{"formula": "ordered Sn0.75Ge0.25O2", "sg": "P-4m2, #115", "case": "under an applied pressure of 10 GPa", "xc": "LDA", "mean electronic relative permittivity": 3.796, "long-wavelength refractive index (mean over directions)": 1.948, "birefringence (extraordinary less ordinary index)": 0.015}
{"formula": "Rb2TlInO4", "sg": "P2/m", "xc": "PBEsol", "mean electronic relative permittivity": 4.672, "long-wavelength refractive index (mean over directions)": 2.162}
{"formula": "FrTl2NbSe3S", "sg": "Cm, #8", "xc": "PBEsol", "mean electronic relative permittivity": 6.736, "long-wavelength refractive index (mean over directions)": 2.595}
{"formula": "SrLaAuSTe2", "sg": "Cmcm, #63", "case": "(001) plane strained biaxially by +1.6%", "xc": "r²SCAN", "remark": "doubtful", "mean electronic relative permittivity": 8.224, "long-wavelength refractive index (mean over directions)": 2.868}
{"formula": "MgAu2GeS4", "sg": "I-4, #82", "xc": "r²SCAN", "remark": "doubtful", "mean electronic relative permittivity": 8.159, "long-wavelength refractive index (mean over directions)": 2.857}
{"formula": "InGa4AlN6", "sg": "P3m1", "xc": "PBEsol", "remark": "doubtful", "mean electronic relative permittivity": 6.186, "long-wavelength refractive index (mean over directions)": 2.487}
{"formula": "LiMgBN2", "sg": "I-4m2, #119", "xc": "BLYP", "mean electronic relative permittivity": 3.055, "long-wavelength refractive index (mean over directions)": 1.748, "birefringence (extraordinary less ordinary index)": 0.253}
{"formula": "BeTe", "sg": "P42/mnm, #136", "xc": "AM05", "mean electronic relative permittivity": 7.033, "long-wavelength refractive index (mean over directions)": 2.652, "birefringence (extraordinary less ordinary index)": -0.048, "measured": "BeTe (F-43m): refractive index = 2.65 (at 589 nm); BeTe (zinc blende, F-43m): electronic permittivity = 7 (298 K, infrared reflection)"}